Within rev-vdW-DF2, an ordered monolayer of the thiol C6H6S (R-SH → RS* + H*, R = phenyl, H* on a surface anion) on bare rutile GeO2(110) (coverage 4.2 molecules nm⁻², 3 per surface cell) (remark: sensitive to the slab's thickness; not every molecule is bonded to the surface; protons moved, so the layer isn't quite the equation's product) is found to have a number of adsorbate–surface bonds averaged over the molecules of 0.67 per molecule and an avg. bond length, adsorbate S to substrate Ge of 2.33 Å.
Within rev-vdW-DF2, an ordered monolayer of the carboxylic acid C7H6O2 (R-COOH → RCOO* + ½ H2, R = phenyl) on bare Ag(111) surface (coverage 4.63 molecules nm⁻², 2 per surface cell) is found to have a number of adsorbate–surface bonds averaged over the molecules of 3 per molecule and an avg. bond length, adsorbate O to substrate Ag of 2.35 Å.
An ordered monolayer of the carboxylic acid C7H6O2 (R-COOH → RCOO* + H*, R = phenyl, H* on a surface anion) on bare rutile TiO2(110) (coverage 3.49 molecules nm⁻², 2 per surface cell) was studied in rev-vdW-DF2 (remark: sensitive to the slab's thickness), where its number of adsorbate–surface bonds averaged over the molecules equals 1.5 per molecule and its avg. bond length, adsorbate O to substrate Ti equals 2.04 Å.
Within rev-vdW-DF2, an ordered monolayer of the thiol C6HF5S (R-SH → RS* + ½ H2, R = pentafluorophenyl) on bare W(110) surface (coverage 2.83 molecules nm⁻², 1 per surface cell) (remark: a packing with broken molecules is lower, so the layer may not last) is found to have a number of adsorbate–surface bonds averaged over the molecules of 3 per molecule and an avg. bond length, adsorbate S to substrate W of 2.50 Å.